First-principles data

With r2SCAN with spin–orbit coupling, we obtain for monoclinic BiLaO6Sr2 (C2/m, no. 12) a valence-band spin splitting Δv of 0.00 meV, an α (VB spin splitting) of 0.00 eV Å, a conduction-electron spin splitting of 0.00 meV and a k-linear conduction-band spin-splitting coefficient of 0.00 eV Å.
With r2SCAN with spin–orbit coupling, we obtain for Sr3Sc2O5Te (P4/mmm) a valence-band spin splitting Δv of 0.00 meV, an α (VB spin splitting) of 0.00 eV Å, a conduction-electron spin splitting of 0.00 meV and a k-linear conduction-band spin-splitting coefficient of 0.00 eV Å.
With r2SCAN with spin–orbit coupling, we obtain for triclinic Hf2N2O (P1, no. 1) a valence-band spin splitting Δv of 20 meV, a conduction-electron spin splitting of 0.00 meV and a k-linear conduction-band spin-splitting coefficient of 0.08 eV Å.
With r2SCAN with spin–orbit coupling, we obtain for triclinic Li8Nb2O9 (P-1, no. 2) a valence-band spin splitting Δv of 0.00 meV, an α (VB spin splitting) of 0.00 eV Å, a conduction-electron spin splitting of 0.00 meV and a k-linear conduction-band spin-splitting coefficient of 0.00 eV Å.
Calculations on hexagonal ordered Sr0.5Ca0.5S (P6_3/mmc, no. 194) with r2SCAN with spin–orbit coupling yield a valence-band spin splitting Δv of 0.00 meV, an α (VB spin splitting) of 0.00 eV Å, a conduction-electron spin splitting of 0.00 meV and a k-linear conduction-band spin-splitting coefficient of 0.00 eV Å.
Calculations on monoclinic BiMgO5P (P2_1/c, no. 14) with r2SCAN with spin–orbit coupling yield a valence-band spin splitting Δv of 0.00 meV, an α (VB spin splitting) of 0.00 eV Å, a conduction-electron spin splitting of 0.00 meV and a k-linear conduction-band spin-splitting coefficient of 0.00 eV Å.
With r2SCAN with spin–orbit coupling, we obtain for monoclinic SbSe3Y (P2_1/m, no. 11) a valence-band spin splitting Δv of 0.00 meV, an α (VB spin splitting) of 0.00 eV Å, a conduction-electron spin splitting of 0.00 meV and a k-linear conduction-band spin-splitting coefficient of 0.00 eV Å.
With r2SCAN with spin–orbit coupling, we obtain for tetragonal BeCu2GeS4 (I-42m, no. 121) a valence-band spin splitting Δv of 0.00 meV and a conduction-electron spin splitting of 0.00 meV.
With r2SCAN with spin–orbit coupling, we obtain for C8H10ClN3O2 (P-1) a valence-band spin splitting Δv of 0.00 meV, an α (VB spin splitting) of 0.00 eV Å, a conduction-electron spin splitting of 0.00 meV and a k-linear conduction-band spin-splitting coefficient of 0.00 eV Å.
Calculations on FrRb2At3 (P-3m1) with r2SCAN with spin–orbit coupling yield a valence-band spin splitting Δv of 0.00 meV, an α (VB spin splitting) of 0.00 eV Å, a conduction-electron spin splitting of 0.00 meV and a k-linear conduction-band spin-splitting coefficient of 0.00 eV Å.
With r2SCAN with spin–orbit coupling, we obtain for C17H12BrNO (P-1) a valence-band spin splitting Δv of 0.00 meV, an α (VB spin splitting) of 0.00 eV Å, a conduction-electron spin splitting of 0.00 meV and a k-linear conduction-band spin-splitting coefficient of 0.00 eV Å.
With r2SCAN with spin–orbit coupling, we obtain for ZnIn2Se4 (Fd-3m) a valence-band spin splitting Δv of 0.00 meV, an α (VB spin splitting) of 0.00 eV Å, a conduction-electron spin splitting of 0.00 meV and a k-linear conduction-band spin-splitting coefficient of 0.00 eV Å.
Calculations on monoclinic Ag3Ga8InSe14 (Cm, no. 8) with r2SCAN with spin–orbit coupling yield a valence-band spin splitting Δv of 13 meV, an α (VB spin splitting) of 0.18 eV Å, a conduction-electron spin splitting of 0.00 meV and a k-linear conduction-band spin-splitting coefficient of 0.09 eV Å.
With r2SCAN with spin–orbit coupling, we obtain for triclinic C12H17NOZn (P-1, no. 2) a valence-band spin splitting Δv of 0.00 meV, an α (VB spin splitting) of 0.00 eV Å, a conduction-electron spin splitting of 0.00 meV and a k-linear conduction-band spin-splitting coefficient of 0.00 eV Å.
Calculations on trigonal BaF6InLi (P-31c, no. 163) with r2SCAN with spin–orbit coupling yield a valence-band spin splitting Δv of 0.00 meV, an α (VB spin splitting) of 0.00 eV Å, a conduction-electron spin splitting of 0.00 meV and a k-linear conduction-band spin-splitting coefficient of 0.00 eV Å.
Calculations on rhombohedral Ba3O6RbSb (R-3c, no. 167) with r2SCAN with spin–orbit coupling yield a valence-band spin splitting Δv of 0.00 meV, an α (VB spin splitting) of 0.00 eV Å, a conduction-electron spin splitting of 0.00 meV and a k-linear conduction-band spin-splitting coefficient of 0.00 eV Å.
Calculations on triclinic C7H12ClO6P (P-1, no. 2) with r2SCAN with spin–orbit coupling yield a valence-band spin splitting Δv of 0.00 meV, an α (VB spin splitting) of 0.00 eV Å, a conduction-electron spin splitting of 0.00 meV and a k-linear conduction-band spin-splitting coefficient of 0.00 eV Å.
Calculations on monoclinic BaGeMgSe4 (P2_1/m, no. 11) with r2SCAN with spin–orbit coupling yield a valence-band spin splitting Δv of 0.00 meV, an α (VB spin splitting) of 0.00 eV Å, a conduction-electron spin splitting of 0.00 meV and a k-linear conduction-band spin-splitting coefficient of 0.00 eV Å.
Calculations on orthorhombic Hf2La3N3O4 (Imm2, no. 44) with r2SCAN with spin–orbit coupling yield a valence-band spin splitting Δv of 0.00 meV, an α (VB spin splitting) of 0.11 eV Å and a conduction-electron spin splitting of 0.00 meV.
With r2SCAN with spin–orbit coupling, we obtain for monoclinic Br3Cs2Tl (C2/m, no. 12) a valence-band spin splitting Δv of 0.00 meV, an α (VB spin splitting) of 0.00 eV Å, a conduction-electron spin splitting of 0.00 meV and a k-linear conduction-band spin-splitting coefficient of 0.00 eV Å.
Calculations on monoclinic AlNa3O3 (P2_1/c, no. 14) with r2SCAN with spin–orbit coupling yield a valence-band spin splitting Δv of 0.00 meV, an α (VB spin splitting) of 0.00 eV Å, a conduction-electron spin splitting of 0.00 meV and a k-linear conduction-band spin-splitting coefficient of 0.00 eV Å.
With r2SCAN with spin–orbit coupling, we obtain for orthorhombic BaS2 (Immm, no. 71) a valence-band spin splitting Δv of 0.00 meV, an α (VB spin splitting) of 0.00 eV Å, a conduction-electron spin splitting of 0.00 meV and a k-linear conduction-band spin-splitting coefficient of 0.00 eV Å.
Calculations on orthorhombic Ca3N3Nb (Cmcm, no. 63) with r2SCAN with spin–orbit coupling yield a valence-band spin splitting Δv of 0.00 meV, an α (VB spin splitting) of 0.00 eV Å, a conduction-electron spin splitting of 0.00 meV and a k-linear conduction-band spin-splitting coefficient of 0.00 eV Å.
Calculations on monoclinic Li2O3Ta (C2/m, no. 12) with r2SCAN with spin–orbit coupling yield a valence-band spin splitting Δv of 0.00 meV, an α (VB spin splitting) of 0.00 eV Å, a conduction-electron spin splitting of 0.00 meV and a k-linear conduction-band spin-splitting coefficient of 0.00 eV Å.
With r2SCAN with spin–orbit coupling, we obtain for orthorhombic AlGaS5Sr2 (Cmc2_1, no. 36) a valence-band spin splitting Δv of 0.00 meV and a conduction-electron spin splitting of 0.00 meV.
With r2SCAN with spin–orbit coupling, we obtain for orthorhombic AsAuK2 (Cmcm, no. 63) a valence-band spin splitting Δv of 0.00 meV, an α (VB spin splitting) of 0.00 eV Å, a conduction-electron spin splitting of 0.00 meV and a k-linear conduction-band spin-splitting coefficient of 0.00 eV Å.
Calculations on Cu2CdSnSe2S2 (Fmm2) with r2SCAN with spin–orbit coupling yield a valence-band spin splitting Δv of 38 meV, an α (VB spin splitting) of 1.1 eV Å, a conduction-electron spin splitting of 9 meV and a k-linear conduction-band spin-splitting coefficient of 0.74 eV Å.
Calculations on monoclinic As2KRbS4 (C2, no. 5) with r2SCAN with spin–orbit coupling yield a valence-band spin splitting Δv of 1 meV and a conduction-electron spin splitting of 2 meV.
Calculations on cubic AlCoLiV (F-43m, no. 216) with r2SCAN with spin–orbit coupling yield a valence-band spin splitting Δv of 2 meV and a conduction-electron spin splitting of 0.00 meV.
With r2SCAN with spin–orbit coupling, we obtain for monoclinic Cl4F2Rb2Zr (C2/m, no. 12) a valence-band spin splitting Δv of 0.00 meV, an α (VB spin splitting) of 0.00 eV Å, a conduction-electron spin splitting of 0.00 meV and a k-linear conduction-band spin-splitting coefficient of 0.00 eV Å.
With r2SCAN with spin–orbit coupling, we obtain for monoclinic LiSnTe2Tl (C2/m, no. 12) a valence-band spin splitting Δv of 0.00 meV, an α (VB spin splitting) of 0.00 eV Å, a conduction-electron spin splitting of 0.00 meV and a k-linear conduction-band spin-splitting coefficient of 0.00 eV Å.
Calculations on tetragonal BiCu2LaO2Se2 (P4mm, no. 99) with r2SCAN with spin–orbit coupling yield a valence-band spin splitting Δv of 0.00 meV, a conduction-electron spin splitting of 41 meV and a k-linear conduction-band spin-splitting coefficient of 0.94 eV Å.